Calculated properties

monoclinic HfO2 in P21/c, N on O's site next to N on O's site, in its lowest form at each charge | HSE06 (remark: not checked against measurements) | hydrostatic strain-induced shift in formation energy for charge state q = +4 at ΔV/V = -1.5%, with EF at the valence band maximum 140 meV | hydrostatic strain-induced shift in formation energy for charge state q = +4 at ΔV/V = +1.5%, with EF at the valence band maximum -219 meV | E_form(ε_biax = -2%) − E_form(ε_biax = 0), (001) plane, q = +4, EF = EV -1 meV | E_form(ε_biax = +2%) − E_form(ε_biax = 0), (001) plane, q = +4, EF = EV -301 meV | formation energy relative to the unstrained crystal at -1% strain under [100] uniaxial stress, charge +4, Fermi energy at the valence band edge -63 meV | formation energy relative to the unstrained crystal at +1% strain under [100] uniaxial stress, charge +4, Fermi energy at the valence band edge 36 meV
α-GaN, Nb_Ga, charge 0, spin 1, about C3v symmetry, nucleus: N with 4 Ga at 1.94 to 1.95 Å, 4.44 Å from the atom with the most spin, mean of 6 alike | DD-PBE0 on HSE06 geometries | ¹⁴N isotropic hyperfine coupling constant 0.83 MHz | ¹⁴N anisotropic hyperfine constant b (A∥ = a + 2b) 0.10 MHz | ¹⁴N nuclear quadrupole coupling constant -0.10 MHz | ∫(ρ↑ − ρ↓) dV over the atom's Voronoi cell 0.003 electrons
hexagonal La2O3, (Y_La + O_i) complex, charge -2, on the O site with 4 La at 2.37 to 2.45 Å, atom: O with 4 La at 2.26 to 3.06 Å and 4 O at 2.69 to 2.85 Å, part of the defect | PBEsol ΔSCF on r²SCAN geometries (remark: such values missed their lab check) | O 1s core-level binding energy shift relative to the average over O sites in the perfect crystal -0.64 eV
PtAl2 in Fm-3m, vanadium on the platinum site | r²SCAN (remark: not checked against measurements) | defect formation energy of dissolved V, chemical potentials fixed by bulk V and bulk Pt 4.51 eV
Zr diffusion along the coincidence interface of Cu(001) with TiN(001), matched at 13:9 surface cells, rotated by 33.7°, TiN strained by 1.5% and 1.5% | r²SCAN (remark: this method missed its lab check; an idealized interface) | migration barrier of the Zr_Cu–V_Cu complex in the [110] direction 1.76 eV | migration barrier of the Zr_Cu–V_Cu complex in the [-110] direction 1.76 eV
diffusion of the N self-interstitial along the Σ13 (31-40) twin boundary in WC-type TaN | RPBE (remark: not checked against measurements) | diffusion barrier along [0001] 1.70 eV | diffusion barrier along [5-720] 6.48 eV | lowest-direction migration energy relative to bulk -0.72 eV | migration barrier in the easiest direction minus the bulk's, plus the segregation energy -5.36 eV
monoclinic Ga2O3, (Fe_Ga + Li_i) complex, charge +1, spin 5/2, on the Ga site with 6 O at a mean 2.00 Å, about C1 symmetry, nucleus: Ga with 4 O at 1.83 to 1.86 Å, 3.3 Å from the atom with the most spin | r²SCAN on HSE06 geometries | ⁶⁹Ga quadrupole coupling constant 12.9 MHz | ∫(ρ↑ − ρ↓) dV over the atom's Voronoi cell 0.007 electrons
solid Ag4(C6H14PSSe)4 (C6H14PSSe has SMILES CC(C)P(=S)([Se-])C(C)C), molecular crystal, space group P21/c, 4 formula units per primitive cell, an ordered model of a disordered crystal | rev-vdW-DF2 | minimum intermolecular Ag–C distance 4.06 Å
HfZrO4 in Pc, Mg on Hf's site next to W on Hf's site, polar orthorhombic phase, Hf and Zr in alternate (001) planes, charge -2, spin 1, about C1 symmetry, nucleus: W with 7 O at 2.02 to 2.29 Å, part of the defect and with the most spin | PBEsol on HSE06 geometries | ∫(ρ↑ − ρ↓) dV over the atom's Voronoi cell 1.373 electrons
gaseous GaCl3(AsH3), name: (arsine)trichlorogallium | binary-encounter-Bethe (BEB) theory on G0W0 levels//ωB97X-D3(BJ) (remark: not checked against measurements) | σ_ion (total, electron impact, 12 eV) 0.357 Å² | σ_ion (total, electron impact, 15 eV) 2.78 Å² | σ_ion (total, electron impact, 20 eV) 7.33 Å² | σ_ion (total, electron impact, 30 eV) 13.1 Å² | σ_ion (total, electron impact, 50 eV) 17.3 Å² | σ_ion (total, electron impact, 70 eV) 17.9 Å²
amorphous In-Ga oxide (In:Ga = 1:5), O atom (bonded to 3 Ga; 2.72 Å from the defect) at an O vacancy (charge 0; the missing O was bonded to 4 Ga; nearest metals Ga at 1.9 Å, Ga at 1.9 Å, Ga at 2.4 Å, Ga at 2.8 Å and Ga at 3.1 Å) | r²SCAN (remark: not checked against measurements; a learned potential made the glass; includes a lasting rearrangement of the glass; with the core hole its sign may differ) | initial-state contribution to the O 1s binding energy shift from the average over O atoms in the defect-free film 0.35 eV | initial-state chemical shift of the O 1s XPS binding energy from the same atom's defect-free value 0.17 eV
amorphous In-Ga oxide (In:Ga = 3:1), O atom (bonded to 4 In; to 3 In and 1 Ga without the defect; 2.51 Å from the defect) at interstitial H (charge -1; as a hydroxyl; nearest metals In at 2.5 Å, In at 2.5 Å, In at 2.6 Å, In at 2.8 Å and In at 3.2 Å) | r²SCAN (remark: such values missed their lab check; a learned potential made the glass; metals trap two of the electrons, and in HSE06 such forms are almost never as stable as charge +1; includes a lasting rearrangement of the glass) | C_Q(¹⁷O) 1.78 MHz | ηQ 0.47
clean Pd(111), reacted SiH4 (split into SiH (on Pd) and 3 × H (on Pd)), adsorbed at an areal density of 0.95/nm² | r²SCAN on r²SCAN+rVV10 geometries (remark: other products may be lower) | post-adsorption work function φ 5.04 eV
amorphous SiO2 with free surface OH in reconstructed form, with HF added at 5.5 per nm², recoil ejection of SiF2 from the surface, center-of-mass impulse on SiF2 along the outward normal, with its Si atom 2.10 Å below the highest atom and 2 Si-O bonds to the substrate, cell area 1.45 nm², T = 0 K | r²SCAN (remark: not checked against measurements; a learned potential made the glass) | E_removal (neutral SiF2 to infinite separation, unrelaxed) 10.53 eV
wurtzite ZnO in P63mc, Ag on Zn's site next to Al on Zn's site, charge +1, C1 symmetry, local vibrational mode: the 7th highest of 8, in a phonon gap | r²SCAN | fraction of the mode's kinetic energy localized on the defect's Al atom 0.30 | proportion of the vibrational mode's kinetic energy carried by an O neighbour 1.80 Å away from the Al of the defect (greater share of 2 such neighbours) 0.15 | fraction of the mode's kinetic energy on an O atom 1.80 Å from the defect's Al (smaller fraction of 2 such atoms) 0.10 | squared amplitude of the normalized mass-weighted eigenvector on a Zn atom close to the defect 0.07 | modal KE fraction (O neighbour, 1.79 Å from defect Al) 0.06 | modal KE fraction (O neighbour, 1.75 Å from defect Al) 0.04
MoSi2 (C11b), (103)[010] symmetric tilt GB, Mn on Mo site, one impurity atom per 0.99 nm² | PBEsol (remark: not checked against measurements) | impurity segregation energy at the most favourable site with respect to a substitutional lattice site in bulk MoSi2 (negative = exothermic) -0.17 eV